Calculated properties

compound	system	functional	remark	result
rutile cell of 24 TiO₂ formula units with 2 Ti replaced with Sc and 1 O atom removed	lowest arrangement found, stress-free, space group P1, the ideal rutile cell's axes a ≤ b, single domain at 0 K and fixed strain	DFT (LDA)	the same calculation in r2SCAN+rVV10 missed its lab check; the cell is polar, so this may be a frozen ferroelectric's response; undoped rutile TiO2 comes out much too soft	average total (electronic + ionic) dielectric constant 204; static κ along the a axis 172; b-axis static dielectric constant 162; static relative permittivity along the c axis 280
Y- and H-doped o-ZrO₂ (Pca2₁), Y on 3.12% of cation sites and H on 1.56% of anion sites	stress-free, one quasi-random Zr31YO63H cell	DFT (LDA)	-	average low-frequency dielectric constant at constant strain 24.4; low-frequency dielectric constant along [100], the long axis, at constant strain 21.0; ε22(0), electronic plus ionic, at fixed strain 26.3; static k value along the polar c axis at fixed strain 25.9
perovskite SrZrO3 with 1 Zr for Sr and 1 Sr vacancy in 8 formula units	lowest arrangement found, stress-free, space group Pmm2, pseudocubic axes a ≤ b ≤ c, single domain at 0 K and fixed strain	DFT-PBEsol	the same calculation in r2SCAN+rVV10 missed its lab check; the cell is polar, so this may be a frozen ferroelectric's response	average total (electronic + ionic) dielectric constant 39.1; static κ along the a axis 54.9; b-axis static dielectric constant 31.7; static relative permittivity along the c axis 30.6
cation-anion co-doped m-Hf₀.₅Zr₀.₅O₂ (P21/c), Al on 6.25% of cation sites, H on 3.12% of anion sites	stress-free, one quasi-random Hf15Zr15Al2O62H2 cell	DFT (LDA)	-	average low-frequency dielectric constant at constant strain 18.0; minimum principal static dielectric constant (clamped, constant strain) 14.9; intermediate principal low-frequency dielectric constant at constant strain, ionic plus electronic 18.5; largest principal static εr at constant strain 20.5
tetragonal (P42/nmc) ZrO2 with Sc on 6.25% of the cation sites and H on 3.12% of the anion sites	stress-free, one quasi-random Zr30Sc2O62H2 cell	DFT-PBEsol	the same calculation in r2SCAN+rVV10 missed its lab check	average low-frequency dielectric constant at constant strain 48.1; minimum principal static dielectric constant (clamped, constant strain) 20.3; intermediate principal low-frequency dielectric constant at constant strain, ionic plus electronic 61.0; largest principal static εr at constant strain 63.0
monoclinic (P21/c) Hf0.5Zr0.5O2 with Al on 6.25% of the cation sites and Ta on 6.25% of the cation sites	clamped to the polar phase's (001) plane at 0% biaxial strain, in its own lowest orientation, one quasi-random Hf14Zr14Al2Ta2O64 cell	DFT-PBEsol	not checked against measurements	average low-frequency dielectric constant at constant strain 20.2; clamped static out-of-plane κ for the long axis along the film normal and the 2-fold axis in the film plane 16.8; average ion-clamped dielectric constant ε∞ 5.15; minimum principal static dielectric constant (clamped, constant strain) 16.6; intermediate principal low-frequency dielectric constant at constant strain, ionic plus electronic 21.9; largest principal static εr at constant strain 22.1
Eu-substituted m-phase ZrO₂ (P21/c) with a Eu cation fraction of 12.5% and a compensating O-vacancy fraction of 3.12%	stress-free, one quasi-random Zr28Eu4O62 cell	r²SCAN+rVV10	-	average low-frequency dielectric constant at constant strain 19.7; minimum principal static dielectric constant (clamped, constant strain) 16.8; intermediate principal low-frequency dielectric constant at constant strain, ionic plus electronic 20.4; largest principal static εr at constant strain 21.9
Al- and F-doped o-Hf₀.₅Zr₀.₅O₂ (Pca2₁), Al on 6.25% of cation sites and F on 3.12% of anion sites	stress-free, one quasi-random Hf15Zr15Al2O62F2 cell	DFT-PBEsol	-	average low-frequency dielectric constant at constant strain 23.9; low-frequency dielectric constant along [100], the long axis, at constant strain 20.2; ε22(0), electronic plus ionic, at fixed strain 25.9; static k value along the polar c axis at fixed strain 25.5
polar orthorhombic ZrO₂ (space group 29) with cation-site Eu at 6.25% and compensating O vacancies on 1.56% of the O sublattice	stress-free, one quasi-random Zr30Eu2O63 cell	r²SCAN+rVV10	-	average low-frequency dielectric constant at constant strain 27.2; low-frequency dielectric constant along [100], the long axis, at constant strain 21.3; ε22(0), electronic plus ionic, at fixed strain 27.2; static k value along the polar c axis at fixed strain 32.9
charge-compensated Lu-doped tetragonal HfO₂ (P42/nmc) with Lu on 6.25% of cation sites and vacancies on 1.56% of O sites	clamped to the polar phase's (001) plane at -2% biaxial strain, in its own lowest orientation, one quasi-random Hf30Lu2O63 cell	r²SCAN+rVV10	this method missed its lab check	average low-frequency dielectric constant at constant strain 38.3; static relative permittivity perpendicular to the film plane, strain held fixed, 4-fold axis lying in the plane 50.3; minimum principal static dielectric constant (clamped, constant strain) 19.2; intermediate principal low-frequency dielectric constant at constant strain, ionic plus electronic 41.3; largest principal static εr at constant strain 54.5
TiO₂ (anatase, 16 f.u.) with Ti partially replaced by 1 La and 1 Sb	lowest arrangement found, stress-free, space group P1, the ideal anatase cell's axes a ≤ b, single domain at 0 K and fixed strain	r²SCAN+rVV10 with PBEsol's Born charges and ε∞	this method missed its lab check; functionals give different space groups; the cell is polar, so this may be a frozen ferroelectric's response	average total (electronic + ionic) dielectric constant 39.2; static κ along the a axis 38.2; b-axis static dielectric constant 55.1; static relative permittivity along the c axis 24.4
polar orthorhombic (Pca21) HfO2 with Al on 6.25% of the cation sites and Mo on 3.12% of the cation sites	stress-free, one quasi-random Hf29Al2MoO64 cell	DFT-PBEsol	-	average low-frequency dielectric constant at constant strain 24.2; low-frequency dielectric constant along [100], the long axis, at constant strain 20.0; ε22(0), electronic plus ionic, at fixed strain 26.8; static k value along the polar c axis at fixed strain 25.9
polar orthorhombic Hf₀.₇₅Zr₀.₂₅O₂ (space group 29) with cation-site Gd at 12.5% and compensating O vacancies on 3.12% of the O sublattice	stress-free, one quasi-random Hf21Zr7Gd4O62 cell	r²SCAN+rVV10	-	average low-frequency dielectric constant at constant strain 22.9; low-frequency dielectric constant along [100], the long axis, at constant strain 19.9; ε22(0), electronic plus ionic, at fixed strain 23.2; static k value along the polar c axis at fixed strain 25.6
Ba-alloyed SrTiO₃ perovskite with 4 Ba on the Sr sublattice per 8 formula units	one quasi-random cell, (110) film clamped to the lattice of SrRuO3, space group Ama2, pseudocubic axes a ≤ b, single domain at 0 K and fixed strain	r²SCAN+rVV10 with PBEsol's Born charges and ε∞	this method missed its lab check; functionals disagree over twofold along one direction; functionals give different space groups; for one orientation of the dopants; the cell is polar, so this may be a frozen ferroelectric's response; omits the quantum motion that keeps real SrTiO3 non-polar	average total (electronic + ionic) dielectric constant 234; static out-of-plane permittivity 67.9; static κ along the a axis 82.4; b-axis static dielectric constant 82.4; static relative permittivity along the c axis 540
TiO₂:Zn,Sb (rutile, 4 Zn_Ti + 8 Sb_Ti in 12 f.u.)	lowest arrangement found, stress-free, space group P42/mnm, the ideal rutile cell's axes a ≤ b, single domain at 0 K and fixed strain	DFT-PBEsol	the same calculation in r2SCAN+rVV10 missed its lab check; the gap is narrow, which makes responses unsure; undoped rutile TiO2 comes out much too soft	average total (electronic + ionic) dielectric constant 13.2; static κ along the a axis 14.3; b-axis static dielectric constant 14.3; static relative permittivity along the c axis 10.9
halite-structure MgO with 2 Hf and 2 vacancies on the Mg sublattice per 16 formula units	lowest arrangement found, stress-free, space group C2/m, pseudocubic axes a ≤ b ≤ c, single domain at 0 K and fixed strain	DFT (LDA)	the same calculation in r2SCAN+rVV10 missed its lab check; r2SCAN+rVV10 misses the rise in permittivity seen in real (Be,Mg)O films	average total (electronic + ionic) dielectric constant 12.2; static κ along the a axis 10.2; b-axis static dielectric constant 13.2; static relative permittivity along the c axis 13.2